r2SCAN ΔSCF on r2SCAN+rVV10 geometries run on surface-hydroxylated (0001) α-Al2O3 (areal density of bridging OH = 15.3 nm⁻²), N atom (in C4H12N2Sb; bonded to 2 C and Sb; accepting an H bond from O; one of 2 alike) of the adsorbed product of the step O-H* + Sb(NMe2)3 → O-Sb(NMe2)2* + HNMe2, at a coverage of 0.73/nm² (remark: its lab check passed, but had no case like this; the product may have lower forms; less sure, as electrons probably drifted into a level that the hole pulls down) finished: N 1s core ionization energy (relative to the vacuum level of the surface with no adsorbate, calibrated using one experimental peak) = 402.55 eV
r2SCAN ΔSCF on r2SCAN+rVV10 geometries run on clean monoclinic ZrO2(-111) slab, N atom (in C12H29N3Ta; bonded to 2 C and Ta; one of 2 alike) of reacted Ta(NtBu)(NEt2)3 (split into C12H29N3Ta (on O and Zr) and C4H10N (on Zr)), at a coverage of 0.56/nm² (remark: its lab check passed, but had no case like this; other products may be lower) finished: N 1s core ionization energy (relative to the vacuum level of the surface with no adsorbate, calibrated using one experimental peak) = 403.47 eV
HSE06 ΔSCF on r2SCAN+rVV10 geometries run on Si0.5Ge0.5(100)-(2×1):H with one H per dimer atom, N atom (in C9H17N2Zr; bonded to 2 C and Zr; one of 2 alike) of the adsorbed product of the step Si-H* + ZrCp(NMe2)3 → Si-Zr(C5H5)(NMe2)2* + HNMe2, at a coverage of 0.82/nm² (remark: its lab check passed, but had no case like this; one random arrangement of the alloy; the product may have lower forms) finished: N 1s core ionization energy (relative to the vacuum level of the surface with no adsorbate, calibrated using one experimental peak) = 402.64 eV
PBEsol ΔSCF on r2SCAN+rVV10 geometries run on clean TiN(100), surface N atom (bonded to 5 Ti, and to Hf of the adsorbate; 0.2 Å above the adsorbate-free surface's top heavy atom) beside intact adsorbed Hf(NEtMe)4, at a coverage of 0.56/nm² (remark: its lab check passed, but had no case like this) finished: N 1s core-level binding energy relative to E_F (calibrated against one experimental peak) = 397.48 eV, N 1s CLS relative to the substrate component = 0.05 eV
r2SCAN ΔSCF on r2SCAN+rVV10 geometries run on α-cristobalite SiO2(101) with 4.9 single silanols per nm², N atom (in a molecule with no bond to the surface; bonded to 2 C and Si; accepting an H bond from O) of intact adsorbed SiH3(NEt2), coverage 0.61 per nm² (remark: its lab check passed, but had no case like this) finished: N 1s core ionization energy (relative to the vacuum level of the surface with no adsorbate, calibrated using one experimental peak) = 404.40 eV
PBEsol ΔSCF on r2SCAN+rVV10 geometries run on clean GaN(10-10), surface N atom (bonded to 3 Ga, and to Al of the adsorbate; 0.1 Å above the adsorbate-free surface's top heavy atom; one of 2 alike) beside reacted AlMe3 (split into CH3Al (on Ga and N) and 2 × CH3 (on Ga)), at a coverage of 1.01/nm² (remark: its lab check passed, but had no case like this; other products may be lower) finished: N 1s core ionization energy (relative to the vacuum level of the surface with no adsorbate, calibrated using one experimental peak) = 401.91 eV, N 1s CLS relative to the substrate component = -0.17 eV
PBEsol ΔSCF on r2SCAN+rVV10 geometries run on adsorbate-free Ir (111) facet, N atom (bonded to 2 C and Zr; one of 2 alike) of intact adsorbed Zr(NEtMe)4, at a coverage of 0.63/nm² (remark: its lab check passed, but had no case like this) finished: N 1s core-level binding energy relative to E_F (calibrated against one experimental peak) = 397.51 eV
HSE06 ΔSCF on r2SCAN+rVV10 geometries run on β-Si3N4(0001) with 6.0 OH and 6.0 NH per nm², N atom (in C11H24N3Zr; bonded to 2 C and Zr; N-C 1.45 Å, N-Zr 2.06 Å) of reacted ZrCp(NMe2)3 (turned into C11H24N3Zr (with H from the slab, on O)), coverage 0.67 per nm² (remark: its lab check passed, but had no case like this; the surface is metastable, as it has a lower form; other products may be lower) finished: N 1s core ionization energy (relative to the vacuum level of the surface with no adsorbate, calibrated using one experimental peak) = 402.82 eV, N 1s CLS relative to the substrate component = -0.08 eV
PBEsol ΔSCF on r2SCAN+rVV10 geometries run on clean monoclinic HfO2(-111) slab, N atom (in C8H24N4Ta; bonded to 2 C and Ta; N-C 1.45 to 1.46 Å, N-Ta 2.02 Å) of the adsorbed product of the step Ta(NMe2)5 → Ta(NMe2)4* + NMe2*, at a coverage of 0.76/nm² (remark: its lab check passed, but had no case like this; the product may have lower forms) finished: N 1s core ionization energy (relative to the vacuum level of the surface with no adsorbate, calibrated using one experimental peak) = 403.45 eV
HSE06 ΔSCF on r2SCAN+rVV10 geometries run on clean InP(110), N atom (in N2, which has no bond to the surface; bonded to N; one of 2 alike) of reacted N2O (split into N2 (with no bond to the surface) and O (on P)), at a coverage of 0.68/nm² (remark: its lab check passed, but had no case like this; other products may be lower; less sure, as electrons probably drifted into a level that the hole pulls down; a charge-transfer final state, so the main line may lie higher) finished: N 1s core ionization energy (relative to the vacuum level of the surface with no adsorbate, calibrated using one experimental peak) = 406.61 eV
PBEsol ΔSCF on r2SCAN+rVV10 geometries run on hydroxyl-covered β-Ga2O3(010) slab with 5.8 terminal and 5.8 bridging OH per nm² of surface, N atom (in C8H26HfN4; bonded to 2 C and Hf; one of 2 alike) of reacted Hf(NMe2)4 (turned into C8H26HfN4 (with H2 from the slab, on O)), at a coverage of 0.73/nm² (remark: its lab check passed, but had no case like this; other products may be lower) finished: N 1s core ionization energy (relative to the vacuum level of the surface with no adsorbate, calibrated using one experimental peak) = 402.99 eV
LAK ΔSCF on r2SCAN geometries run on TiN(001)/m-HfO2(010)/TiN(001) stack, N atom (bonded to 5 Ti at 2.04 to 2.09 Å; 2.7 Å from the defect's centre; 2.2 Å into the electrode from the electrode's outer plane) at Si on Ti's site (0.5 Å outside the electrode's outer plane) in a stack (remark: atoms' shifts narrowly missed their lab check; one small model of the interface; the stack has a lower, rebuilt form) finished: Fermi-level-referenced N 1s binding energy (calibrated with one measured line) = 396.50 eV, N 1s binding energy shift with respect to the average peak position within the electrode without the defect = -0.47 eV
r2SCAN ΔSCF on r2SCAN+rVV10 geometries run on θ-TaN(0001), with a full layer of NH in the places of the next N, surface N atom (bonded to 3 Ta, and to Hf of the adsorbate; level with the adsorbate-free surface's top heavy atom) beside the adsorbed product of the step N-H* + Hf(NMe2)4 → N-Hf(NMe2)3* + HNMe2, coverage 1.12 per nm² (remark: its lab check passed, but had no case like this; an idealized termination; the program warned about the relaxation's electronic state; the slab is probably too thin, so it may be 0.4 eV off; the product may have lower forms) finished: N 1s core-level binding energy relative to E_F (calibrated against one experimental peak) = 395.48 eV, N 1s CLS relative to the substrate component = -2.43 eV, initial-state contribution to the N 1s core-level shift relative to the substrate peak = -2.04 eV, final-state component of the N 1s CLS (referenced to the substrate line) = -0.39 eV
r2SCAN ΔSCF on r2SCAN+rVV10 geometries run on adsorbate-free Mo (110) facet, N atom (bonded to 2 C and W, and to Mo of the surface) of intact adsorbed W(NtBu)2(NMe2)2, at a coverage of 0.65/nm² (remark: its lab check passed, but had no case like this; partly dissociated, with a bond stretched by over 18%; at best metastable, as a reacted form is lower) finished: N 1s core-level binding energy relative to E_F (calibrated against one experimental peak) = 398.15 eV
PBEsol ΔSCF on r2SCAN+rVV10 geometries run on Si(100)-(2×1), with one NH2 and one H on each dimer, and every NH2 on the same side of the row, N atom (in N2, which has no bond to the surface; bonded to N; one of 2 alike) of reacted N2O (split into N2 (with no bond to the surface) and O (on Si)), coverage 0.85 per nm² (remark: other products may be lower; less sure, as electrons probably drifted into a level that the hole pulls down; a charge-transfer final state, so the main line may lie higher) finished: N 1s core ionization energy (relative to the vacuum level of the surface with no adsorbate, calibrated using one experimental peak) = 405.37 eV
RPBE ΔSCF on r2SCAN+rVV10 geometries run on adsorbate-free Rh (111) facet, N atom (bonded to 2 H and C, and to Rh of the surface) of intact adsorbed tBuNH2, at a coverage of 1.01/nm² (remark: its lab check passed, but had no case like this) finished: N 1s core-level binding energy relative to E_F (calibrated against one experimental peak) = 399.56 eV
r2SCAN ΔSCF run on o-Hf0.5Zr0.5O2 layer with TiN(111) contacts on both sides and a surplus of 5.6 O atoms per nm², N atom (bonded to 5 Ti at 2.05 to 2.16 Å and 1 La at 2.42 Å; bonded to the added La; 1.1 Å into the electrode from the electrode's outer plane that the polarization points towards) at La on Ti's site (0.3 Å outside the electrode's outer plane that the polarization points towards) in a stack (remark: atoms' shifts narrowly missed their lab check; one small model of the interface; the oxide has a head-to-head domain wall) finished: Fermi-level-referenced N 1s binding energy (calibrated with one measured line) = 397.13 eV, N 1s binding energy shift with respect to the average peak position within the electrode without the defect = 0.15 eV
HSE06 ΔSCF on r2SCAN+rVV10 geometries run on AlN(10-10), with one NH2 on each top Al and one H on each top N, N atom (in H7N3Ta; bonded to 2 H and Ta; one of 2 alike) of the adsorbed product of the step N-H* + N-Ta(NH2)4* → (N)2Ta(NH2)3* + NH3 (earlier: TaCl5 binds at N-H and loses Cl as HCl, then NH3 replaces the grafted group's Cl with NH2, releasing HCl (four times)), coverage 1.08 per nm² (remark: its lab check passed, but had no case like this; one NH2 had gained or lost an atom beforehand, which the equation doesn't show; the product may have lower forms) finished: N 1s core ionization energy (relative to the vacuum level of the surface with no adsorbate, calibrated using one experimental peak) = 402.40 eV, N 1s CLS relative to the substrate component = 1.46 eV
r2SCAN ΔSCF on r2SCAN+rVV10 geometries run on bare GaAs(110), N atom (bonded to H and 2 Si, and to Ga of the surface) of intact adsorbed SiMe3(NHSiMe3), coverage 0.74 per nm² (remark: its lab check passed, but had no case like this) finished: N 1s core ionization energy (relative to the vacuum level of the surface with no adsorbate, calibrated using one experimental peak) = 403.69 eV
r2SCAN ΔSCF on r2SCAN+rVV10 geometries run on bare Ge(100), with buckled dimers (p(2×2)), N atom (in C6H18N3Sn; bonded to 2 C and Sn) of reacted Sn(NMe2)4 (split into C6H18N3Sn (on Ge) and C2H6N (on Ge)), coverage 0.78 per nm² (remark: its lab check passed, but had no case like this; other products may be lower) finished: N 1s core ionization energy (relative to the vacuum level of the surface with no adsorbate, calibrated using one experimental peak) = 402.63 eV
RPBE ΔSCF on r2SCAN+rVV10 geometries run on adsorbate-free Pd (111) facet, N atom (bonded to 2 H and C) of intact adsorbed aniline, at a coverage of 0.95/nm² (remark: its lab check passed, but had no case like this) finished: N 1s core-level binding energy relative to E_F (calibrated against one experimental peak) = 399.08 eV
HSE06 ΔSCF on r2SCAN+rVV10 geometries run on zinc-blende ZnS(110) with one H2S per top-layer Zn, one third dissociated to SH + H, N atom (in C6H7N; bonded to 2 H and C, and to Zn of the surface; donating an H bond to S) of reacted aniline (bonded to the surface, from which H2S came loose), at a coverage of 0.82/nm² (remark: its lab check passed, but had no case like this; the surface is metastable, as it has a lower form; other products may be lower) finished: N 1s core ionization energy (relative to the vacuum level of the surface with no adsorbate, calibrated using one experimental peak) = 404.80 eV
r2SCAN ΔSCF on r2SCAN+rVV10 geometries run on Ru(0001) with one fcc-bound H atom per top-layer Ru atom, N atom (in C16H41HfN4, which has no bond to the surface; bonded to 2 C and Hf; one of 3 alike) of reacted Hf(NEt2)4 (turned into C16H41HfN4 (with H from the slab, with no bond to the surface)), at a coverage of 0.63/nm² (remark: its lab check passed, but had no case like this; other products may be lower; the hole is probably overscreened in this small cell) finished: N 1s core-level binding energy relative to E_F (calibrated against one experimental peak) = 398.61 eV
HSE06 ΔSCF run on nitrided SiO2/Si(001), added N atom (bonded to 3 Si at 1.83 to 1.85 Å; 1.8 Å into the Si from the interface) at a Si dangling bond (backed by three Si) with N in place of the Si (charge 0; 1.8 Å into the Si from the interface) in a stack (remark: atoms' shifts narrowly missed their lab check; one small model of the interface) finished: N 1s BE (vs. Si VBM, calibrated to one measured peak) = 397.20 eV